Calculated properties

Compound & Method & Remark & Result \\
\hline
net reaction Ni(PF$_{3}$)$_{4}$ → Ni + 4 PF$_{3}$ (solid Ni, gas-phase Ni(PF$_{3}$)$_{4}$ and PF$_{3}$) & rev-vdW-DF2 & this method missed its lab check, putting depositions too far uphill & Gibbs free energy change at 200 °C for gaseous reactants and products each at 1 bar -0.65 eV; Gibbs free energy change at 300 °C for gaseous reactants and products each at 1 bar -1.13 eV; Gibbs free energy change at 400 °C for gaseous reactants and products each at 1 bar -1.60 eV \\
reaction of one Ni(PF$_{3}$)$_{4}$, one SiCl$_{4}$ and 2 H$_{2}$, all in the gas phase, to give one solid NiSi plus 4 gaseous PF$_{3}$ and 4 gaseous HCl & optB88-vdW//rev-vdW-DF2 & this method missed its lab check, putting depositions too far uphill & Gibbs free energy change at 200 °C for gaseous reactants and products each at 1 bar 0.77 eV; Gibbs free energy change at 300 °C for gaseous reactants and products each at 1 bar 0.12 eV; Gibbs free energy change at 400 °C for gaseous reactants and products each at 1 bar -0.51 eV \\
deposition of solid Mo from gaseous Mo(PF$_{3}$)$_{6}$ and CH$_{3}$CH(CH$_{3}$)OH by Mo(PF$_{3}$)$_{6}$ + 18 CH$_{3}$CH(CH$_{3}$)OH → Mo + 18 CH$_{3}$C(CH$_{3}$)O + 6 PH$_{3}$ + 18 HF, with all other species gaseous & rev-vdW-DF2 & this method missed its lab check, putting depositions too far uphill & Gibbs free energy change at 300 °C for gaseous reactants and products each at 1 bar -0.49 eV \\